DFT results

* am-InGaZnO4, Ga atom (bonded to 4 O; 3.12 Å from the defect) at an O vacancy holding one H (charge +1; as H on metal; the missing O was bonded to 1 In, 2 Ga and 1 Zn; nearest metals Ga at 1.8 Å, Zn at 2.1 Å, In at 2.3 Å, Ga at 2.3 Å and Ga at 3.4 Å): r²SCAN (remark: such values missed their lab check; a learned potential made the glass) ⁷¹Ga QCC (C_Q) 18.2 MHz, EFG asymmetry parameter η 0.43